Simulation summary

| crystal | space group | method | remark | result |
|---|---|---|---|---|
| BaSrSn2Se4 | P2/m | GGA-PBEsol | - | shear modulus (Hill average) 25.24 GPa; Young's modulus (Hill average) 64.45 GPa; Poisson's ratio (Hill average) 0.277; longitudinal speed of sound in a polycrystal 3.881 km/s; transverse speed of sound in a polycrystal 2.156 km/s |
| BAlPSb | P-4m2 | PET-OMAD-S (machine-learned potential) | - | shear modulus (Hill average) 35.41 GPa; Young's modulus (Hill average) 93.61 GPa; elastic constant C11 139.3 GPa; elastic constant C12 43.81 GPa; elastic constant C13 67.46 GPa; elastic constant C33 161.5 GPa |
| CsGeI2Br | Pmmm | PET-MAD-S 1.6 (machine-learned potential) | - | shear modulus (Hill average) 9.63 GPa; Young's modulus (Hill average) 24.63 GPa; Poisson's ratio (Hill average) 0.279; longitudinal speed of sound in a polycrystal 2.625 km/s; transverse speed of sound in a polycrystal 1.454 km/s; elastic Debye temperature 141.8 K |
| ZrRuFeSi | F-43m | GGA-PBEsol | - | shear modulus (Hill average) 103.5 GPa; Young's modulus (Hill average) 269.9 GPa; elastic constant C11 401.3 GPa; elastic constant C12 142.2 GPa; elastic constant C44 89.12 GPa |
| MgInMnCl6 | P312 | MACE-MPA-0 (machine-learned potential) | - | shear modulus (Hill average) 14.35 GPa; Young's modulus (Hill average) 37.58 GPa; elastic constant C11 58.43 GPa; elastic constant C12 29.45 GPa; elastic constant C13 21.88 GPa; elastic constant C33 40.02 GPa |
| CeIn2 | Cmmm | GGA-PBEsol | - | shear modulus (Hill average) 39.87 GPa; Young's modulus (Hill average) 98.38 GPa; largest spin moment on one atom 0.814 μB; Poisson's ratio (Hill average) 0.234; longitudinal speed of sound in a polycrystal 3.772 km/s; transverse speed of sound in a polycrystal 2.223 km/s |
| Li2CdSi | F-43m | PET-OMAD-S (machine-learned potential) | - | shear modulus (Hill average) 26.19 GPa; Young's modulus (Hill average) 67.20 GPa; elastic constant C11 64.58 GPa; elastic constant C12 45.08 GPa; elastic constant C44 49.45 GPa; Poisson's ratio (Hill average) 0.283 |
| Si5Se6 | C2/m | MACE-MPA-0 (machine-learned potential) | - | shear modulus (Hill average) 23.64 GPa; Young's modulus (Hill average) 56.01 GPa; Poisson's ratio (Hill average) 0.185; longitudinal speed of sound in a polycrystal 3.761 km/s; transverse speed of sound in a polycrystal 2.338 km/s; elastic Debye temperature 276.2 K |
| rock salt CsH | Fm-3m | GGA-PBEsol | - | shear modulus (Hill average) 7.49 GPa; Young's modulus (Hill average) 18.02 GPa; elastic constant C11 26.26 GPa; elastic constant C12 2.01 GPa; elastic constant C44 5.37 GPa |
| SnGe11 | C222 | PET-OMat-S (machine-learned potential) | - | shear modulus (Hill average) 37.48 GPa; Young's modulus (Hill average) 90.89 GPa; Poisson's ratio (Hill average) 0.213; Vickers hardness (empirical estimate) 5.659 GPa; longitudinal speed of sound in a polycrystal 4.494 km/s; transverse speed of sound in a polycrystal 2.715 km/s |
| EuOBr | R-3m | SevenNet-l3i5 (machine-learned potential) | - | shear modulus (Hill average) 9.98 GPa; Young's modulus (Hill average) 26.07 GPa; elastic constant C11 67.37 GPa; elastic constant C12 23.47 GPa; elastic constant C13 9.26 GPa; elastic constant C33 20.79 GPa |
| CuAu-ordered CuInS2 | P-4m2 | PET-OMat-S (machine-learned potential) | - | shear modulus (Hill average) 25.53 GPa; Young's modulus (Hill average) 67.76 GPa; elastic constant C11 110.9 GPa; elastic constant C12 32.33 GPa; elastic constant C13 54.39 GPa; elastic constant C33 83.52 GPa |
| CrMn3S6 | R-3 | MACE-MPA-0 (machine-learned potential) | - | shear modulus (Hill average) 34.10 GPa; Young's modulus (Hill average) 72.07 GPa; elastic constant C11 78.06 GPa; elastic constant C12 0.96 GPa; elastic constant C13 10.40 GPa; elastic constant C33 47.66 GPa |
| RbReF6 | R-3m | SevenNet-l3i5 (machine-learned potential) | - | shear modulus (Hill average) 4.71 GPa; Young's modulus (Hill average) 12.93 GPa; Poisson's ratio (Hill average) 0.373; longitudinal speed of sound in a polycrystal 2.289 km/s; transverse speed of sound in a polycrystal 1.028 km/s; elastic Debye temperature 131.8 K |
| La4PTe2S | P2/m | MACE-MPA-0 (machine-learned potential) | - | shear modulus (Hill average) 32.42 GPa; Young's modulus (Hill average) 81.99 GPa; Poisson's ratio (Hill average) 0.265; longitudinal speed of sound in a polycrystal 4.101 km/s; transverse speed of sound in a polycrystal 2.321 km/s; elastic Debye temperature 246.9 K |
| Au7Cu | Cmmm | PET-MAD-S 1.6 (machine-learned potential) | doubtful: it relaxed to a cell whose proportions differ from the given one's by over 8% | shear modulus (Hill average) 19.40 GPa; Young's modulus (Hill average) 55.23 GPa; Poisson's ratio (Hill average) 0.424; longitudinal speed of sound in a polycrystal 2.889 km/s; transverse speed of sound in a polycrystal 1.052 km/s; elastic Debye temperature 138.1 K |